Simulation summary

formula	symmetry	case	functional	remark	result
γ2-Mn5Al8	R3m	V substituting for Al (next to 9 Al and 3 Mn), 1 in 16	r2SCAN+rVV10	doubtful	substitution energy -1.22 eV
CaPdSeO6	P312	-	PBEsol	-	lowest optical phonon at the zone centre (negative if imaginary) 186.2 cm⁻¹
Pt3Ni5	P4/mmm	-	MEAM (force field)	without LO-TO splitting	highest zone-center phonon frequency 253 cm-1
ScTiTaO6	P42nm	(100) surface, 9.4 Å film	HSE06	-	calculated band gap 4.43 eV